{"compound": "ZnCdMg2SeS3", "space_group": "No. 6", "method": "r2SCAN+D3(BJ)-ATM", "directionally averaged hole effective mass (harmonic mean) [m₀]": 0.538}
{"compound": "InAg2F5", "space_group": "No. 71", "method": "DFT-r2SCAN", "remark": "doubtful", "directionally averaged hole effective mass (harmonic mean) [m₀]": 3.764}
{"compound": "Ga2CuLiSe3S", "space_group": "No. 1", "method": "r2SCAN+rVV10", "directionally averaged hole effective mass (harmonic mean) [m₀]": 0.516, "mixing enthalpy with respect to I-4 LiCuGa2Se4 and I-4 LiCuGa2S4 [meV atom⁻¹]": 3.035}
{"compound": "CdMg3O4", "space_group": "No. 166", "method": "DFT-PBEsol", "remark": "doubtful", "directionally averaged hole effective mass (harmonic mean) [m₀]": 0.947}
{"compound": "Al4AsSb3", "space_group": "No. 156", "method": "DFT-r2SCAN", "directionally averaged hole effective mass (harmonic mean) [m₀]": 0.253}
{"compound": "Cs3FrI4", "space_group": "No. 65", "method": "DFT-PBEsol", "remark": "doubtful", "directionally averaged hole effective mass (harmonic mean) [m₀]": 1.114}
{"compound": "Mg3Te2S", "space_group": "No. 9", "method": "r2SCAN+D4", "remark": "doubtful", "directionally averaged hole effective mass (harmonic mean) [m₀]": 0.742}
{"compound": "AgLa5S8", "space_group": "No. 216", "method": "optB86b-vdW", "directionally averaged hole effective mass (harmonic mean) [m₀]": 2.146}
{"compound": "ScCu3Ga2O6", "space_group": "P-3m1", "method": "DFT (LDA)", "remark": "doubtful", "directionally averaged hole effective mass (harmonic mean) [m₀]": 1.607}
{"compound": "ZnMgSe2", "space_group": "No. 122", "method": "SCAN+rVV10", "directionally averaged hole effective mass (harmonic mean) [m₀]": 0.410, "total energy with respect to the P-4m2 structure [meV atom⁻¹]": -4.56}
{"compound": "SnAlNaTeSe3", "space_group": "No. 1", "method": "AM05", "directionally averaged hole effective mass (harmonic mean) [m₀]": 1.609, "mixing enthalpy with respect to I-4 NaAlSnSe4 and I-4 NaAlSnTe4 [meV atom⁻¹]": 0.855}
{"compound": "ZrAuAl", "space_group": "F-43m", "method": "DFT-PBEsol", "directionally averaged hole effective mass (harmonic mean) [m₀]": 0.244, "modulus of rigidity (Hill average) [GPa]": 57.69, "E_VRH [GPa]": 150.6, "c11 [GPa]": 191.7, "c12 [GPa]": 97.15}
{"compound": "ReBa2KO6", "space_group": "No. 225", "method": "DFT-r2SCAN", "remark": "doubtful", "directionally averaged hole effective mass (harmonic mean) [m₀]": 2.562}
{"compound": "Na2KAs", "space_group": "No. 225", "method": "DFT-PBEsol", "directionally averaged hole effective mass (harmonic mean) [m₀]": 0.184, "modulus of rigidity (Hill average) [GPa]": 14.53, "E_VRH [GPa]": 36.00, "c11 [GPa]": 37.81, "c12 [GPa]": 15.55}
{"compound": "Ga4AlSb5", "space_group": "Imm2", "method": "DFT-r2SCAN", "directionally averaged hole effective mass (harmonic mean) [m₀]": 0.090}
{"compound": "PdYP", "space_group": "No. 216", "method": "DFT-PBEsol", "directionally averaged hole effective mass (harmonic mean) [m₀]": 0.157, "modulus of rigidity (Hill average) [GPa]": 35.91, "E_VRH [GPa]": 97.52, "c11 [GPa]": 154.2, "c12 [GPa]": 94.25}